DFT results

[rev-vdW-DF2] AlAs4In4Sb (R3m, #160), in the unit cell of In4AlP4Sb: theoretical E_gap = 0.00 eV